Computed values

PET-MAD-S 1.6 (machine-learned potential) predicts that the γ-CuI(110) surface (thickness t = 6.3 Å) has a surface energy σ of 0.11 J/m².
DFT (r2SCAN) gives the AlAuNiHf(101̄0) surface (space group P3̄m1, No. 164) (thickness t = 3.7 Å) a surface energy σ of 2.24 J/m².
DFT (r2SCAN) gives the CuMgAs(112̄0) surface (space group P3m1, No. 156) (thickness t = 6.2 Å) a surface energy σ of 0.81 J/m².
HISS gives the ordered InP₀.₅Sb₀.₅(101̄0) surface (space group P3̄m1, No. 164) (thickness t = 3.4 Å) (remark: doubtful: it includes the strain energy of another functional's geometry) a surface energy σ of 0.46 J/m².
DFT (r2SCAN) predicts that the MoTiV₂O₈(100) surface (space group Cmm2, No. 35) (thickness t = 9.7 Å) has a surface energy σ of 0.88 J/m².
HISS gives the (11-20) surface of In3Te2 (space group R-3m) (4.3 Å film) (remark: doubtful: it includes the strain energy of another functional's geometry) a surface energy σ of 0.24 J/m².
DFT (r2SCAN) gives the Co₄WTa(101̄0) surface (space group P6₃mc, No. 186) (thickness t = 8.1 Å) a surface energy σ of 3.16 J/m².
hybrid DFT (HSE06) gives the (010) surface of TiCo2NiSi2 (space group P21/m) (5.4 Å film) (remark: doubtful: it includes the strain energy of another functional's geometry) a surface energy σ of 2.61 J/m².